Calculated properties

Within r2SCAN meta-GGA, NaCl-type HgSe is found to have an absorption of a small sphere in water (400 to 700 nm) of 7.0 μm²/μm³ and an absorption of a small sphere in water (700 to 1350 nm) of 12 μm²/μm³.
Within r2SCAN meta-GGA, Mg4Ir2InGe (P-6m2) is found to have an absorption of a small sphere in water (400 to 700 nm) of 21 μm²/μm³ and an absorption of a small sphere in water (700 to 1350 nm) of 7.3 μm²/μm³.
Within r2SCAN meta-GGA, Rh2CuZn6 (C2/m) is found to have an absorption of a small sphere in water (400 to 700 nm) of 19 μm²/μm³ and an absorption of a small sphere in water (700 to 1350 nm) of 5.1 μm²/μm³.
Within r2SCAN meta-GGA, YSc₂Ag₃ (No. 123) is found to have an absorption of a small sphere in water (400 to 700 nm) of 30 μm²/μm³ and an absorption of a small sphere in water (700 to 1350 nm) of 9.3 μm²/μm³.
IrPdAl2 (P4/mmm) was studied in r2SCAN meta-GGA, where its absorption of a small sphere in water (400 to 700 nm) equals 26 μm²/μm³ and its absorption of a small sphere in water (700 to 1350 nm) equals 6.1 μm²/μm³.
CeNi₄Cd (No. 216) was studied in r2SCAN meta-GGA, where its absorption of a small sphere in water (400 to 700 nm) equals 15 μm²/μm³ and its absorption of a small sphere in water (700 to 1350 nm) equals 3.3 μm²/μm³.
Mn₃Ni₄Al (No. 139) was studied in r2SCAN meta-GGA, where its absorption of a small sphere in water (400 to 700 nm) equals 19 μm²/μm³ and its absorption of a small sphere in water (700 to 1350 nm) equals 7.6 μm²/μm³.
Within r2SCAN meta-GGA, CaIn2Ga2 (I4/mmm) is found to have an absorption of a small sphere in water (400 to 700 nm) of 9.6 μm²/μm³ and an absorption of a small sphere in water (700 to 1350 nm) of 4.1 μm²/μm³.
Within r2SCAN meta-GGA, Nb₂RuPt₆ (No. 12) is found to have an absorption of a small sphere in water (400 to 700 nm) of 8.4 μm²/μm³ and an absorption of a small sphere in water (700 to 1350 nm) of 3.0 μm²/μm³.
NbRhP (No. 189) was studied in r2SCAN meta-GGA, where its absorption of a small sphere in water (400 to 700 nm) equals 11 μm²/μm³ and its absorption of a small sphere in water (700 to 1350 nm) equals 4.1 μm²/μm³.
Within r2SCAN meta-GGA, Ti2AuAl (P4/mmm) is found to have an absorption of a small sphere in water (400 to 700 nm) of 18 μm²/μm³ and an absorption of a small sphere in water (700 to 1350 nm) of 6.5 μm²/μm³.
Pd₈ZnSi₂ (No. 12) was studied in r2SCAN meta-GGA, where its absorption of a small sphere in water (400 to 700 nm) equals 19 μm²/μm³ and its absorption of a small sphere in water (700 to 1350 nm) equals 6.1 μm²/μm³.
Within r2SCAN meta-GGA, Ca8RhAg2 (C2/m) is found to have an absorption of a small sphere in water (400 to 700 nm) of 48 μm²/μm³ and an absorption of a small sphere in water (700 to 1350 nm) of 7.3 μm²/μm³.
Within r2SCAN meta-GGA, GdNi₄B (No. 191) is found to have an absorption of a small sphere in water (400 to 700 nm) of 16 μm²/μm³ and an absorption of a small sphere in water (700 to 1350 nm) of 4.4 μm²/μm³.
Within r2SCAN meta-GGA, ScZn₂Si (No. 123) is found to have an absorption of a small sphere in water (400 to 700 nm) of 12 μm²/μm³ and an absorption of a small sphere in water (700 to 1350 nm) of 5.1 μm²/μm³.
Within r2SCAN meta-GGA, Sc₂NiIrGa₄ (No. 38) is found to have an absorption of a small sphere in water (400 to 700 nm) of 16 μm²/μm³ and an absorption of a small sphere in water (700 to 1350 nm) of 5.8 μm²/μm³.
Y4GeSe2S (P2/m) was studied in r2SCAN meta-GGA, where its absorption of a small sphere in water (400 to 700 nm) equals 18 μm²/μm³ and its absorption of a small sphere in water (700 to 1350 nm) equals 19 μm²/μm³.
Within r2SCAN meta-GGA, ordered HfNi₂Ga₀.₅Al₀.₅ (No. 164) is found to have an absorption of a small sphere in water (400 to 700 nm) of 14 μm²/μm³ and an absorption of a small sphere in water (700 to 1350 nm) of 7.3 μm²/μm³.
Within r2SCAN meta-GGA, Ta₃Nb₂Au₂ (No. 2) is found to have an absorption of a small sphere in water (400 to 700 nm) of 13 μm²/μm³ and an absorption of a small sphere in water (700 to 1350 nm) of 3.4 μm²/μm³.
Ba₂AgAu₃As₄ (No. 115) was studied in r2SCAN meta-GGA, where its absorption of a small sphere in water (400 to 700 nm) equals 17 μm²/μm³ and its absorption of a small sphere in water (700 to 1350 nm) equals 9.7 μm²/μm³.
Within r2SCAN meta-GGA, Sc3RhZn3Ge2 (P-62m) is found to have an absorption of a small sphere in water (400 to 700 nm) of 13 μm²/μm³ and an absorption of a small sphere in water (700 to 1350 nm) of 5.5 μm²/μm³.
Within r2SCAN meta-GGA, Pd3Au2In3 (P63/mcm) is found to have an absorption of a small sphere in water (400 to 700 nm) of 25 μm²/μm³ and an absorption of a small sphere in water (700 to 1350 nm) of 3.7 μm²/μm³.
Ag₂Au₂Zn₅ (No. 12) was studied in r2SCAN meta-GGA, where its absorption of a small sphere in water (400 to 700 nm) equals 13 μm²/μm³ and its absorption of a small sphere in water (700 to 1350 nm) equals 2.3 μm²/μm³.
Within r2SCAN meta-GGA, TaCuZnGa (No. 47) is found to have an absorption of a small sphere in water (400 to 700 nm) of 12 μm²/μm³ and an absorption of a small sphere in water (700 to 1350 nm) of 7.8 μm²/μm³.
Within r2SCAN meta-GGA, NbRuPtGa (No. 119) is found to have an absorption of a small sphere in water (400 to 700 nm) of 8.3 μm²/μm³ and an absorption of a small sphere in water (700 to 1350 nm) of 3.1 μm²/μm³.
Sc₆Cu₅Au (No. 65) was studied in r2SCAN meta-GGA, where its absorption of a small sphere in water (400 to 700 nm) equals 27 μm²/μm³ and its absorption of a small sphere in water (700 to 1350 nm) equals 8.8 μm²/μm³.
MgPd7Se2 (I4/mmm) was studied in r2SCAN meta-GGA, where its absorption of a small sphere in water (400 to 700 nm) equals 18 μm²/μm³ and its absorption of a small sphere in water (700 to 1350 nm) equals 4.4 μm²/μm³.
Within r2SCAN meta-GGA, ordered Hf₀.₅Ti₂.₅Mn₂ (No. 123) is found to have an absorption of a small sphere in water (400 to 700 nm) of 12 μm²/μm³ and an absorption of a small sphere in water (700 to 1350 nm) of 5.8 μm²/μm³.
Within r2SCAN+rVV10, La₂PbSe (No. 141) is found to have an absorption of a small sphere in water (400 to 700 nm) of 17 μm²/μm³ and an absorption of a small sphere in water (700 to 1350 nm) of 7.8 μm²/μm³.
SrCu₂Ag (No. 160) was studied in r2SCAN meta-GGA, where its absorption of a small sphere in water (400 to 700 nm) equals 29 μm²/μm³ and its absorption of a small sphere in water (700 to 1350 nm) equals 5.5 μm²/μm³.
Within r2SCAN meta-GGA, HfMo₇ (No. 229) is found to have an absorption of a small sphere in water (400 to 700 nm) of 9.7 μm²/μm³ and an absorption of a small sphere in water (700 to 1350 nm) of 3.7 μm²/μm³.
La2Sn (Pnma) was studied in r2SCAN meta-GGA, where its absorption of a small sphere in water (400 to 700 nm) equals 16 μm²/μm³ and its absorption of a small sphere in water (700 to 1350 nm) equals 5.2 μm²/μm³.